Crystal	Space group	System	measured	Theory	Result
Br	R-3m, no. 166	-	Br2 (solid, Cmce): density = 4.05 g/cm³ (solid)	r²SCAN+D3	ρ 4.88 g/cm^3; formation energy ΔE_cp relative to the most competing phases 499 meV atom⁻¹; electronic density of states at the Fermi level N(E_F) 1.12 per eV per atom
antifluorite K2O	Fm-3m	-	density = 2.35 g/cm³	r²SCAN+U	ρ 2.43 g/cm^3
ZnIr2Se4	Fd-3m	-	-	r2SCAN	ρ 8.79 g/cm^3; formation energy ΔE_cp relative to the most competing phases 25 meV atom⁻¹; cohesive energy E_c 4.18 eV per atom
SiB4N5	Cm, no. 8	NM calculation	-	PBE	ρ 1.97 g/cm^3; cohesive energy E_c 6.70 eV per atom
La10Te9	P4/m	-	-	r²SCAN+rVV10	ρ 6.36 g/cm^3; formation energy ΔE_cp relative to the most competing phases 48 meV atom⁻¹; cohesive energy E_c 5.11 eV per atom; electronic density of states at the Fermi level N(E_F) 0.73 per eV per atom
AgRa2O3	Immm, no. 71	-	-	HSE06	ρ 8.63 g/cm^3
SnCdK2	Cmcm, no. 63	-	-	r2SCAN	ρ 3.39 g/cm^3; cohesive energy E_c 1.80 eV per atom
Li3Rh3In2	I-42d	no spin	-	r2SCAN	ρ 7.74 g/cm^3; cohesive energy E_c 3.64 eV per atom; electronic density of states at the Fermi level N(E_F) 0.28 per eV per atom
ordered AuBr0.25Cl0.75	Pmm2, no. 25	-	-	r²SCAN+D4	ρ 7.78 g/cm^3; formation energy ΔE_cp relative to the most competing phases 14 meV atom⁻¹
Zr2Sc3Sb3	P63/mcm, no. 193	-	-	PBE	ρ 6.17 g/cm^3; formation energy ΔE_cp relative to the most competing phases -31 meV atom⁻¹; cohesive energy E_c 4.93 eV per atom; electronic density of states at the Fermi level N(E_F) 0.59 per eV per atom
NiInF6	C2	-	-	r²SCAN+U	ρ 4.97 g/cm^3; formation energy ΔE_cp relative to the most competing phases 36 meV atom⁻¹
NaSi2O5H	P21, no. 4	-	-	r²SCAN+rVV10	ρ 2.41 g/cm^3; formation energy ΔE_cp relative to the most competing phases 22 meV atom⁻¹; cohesive energy E_c 5.60 eV per atom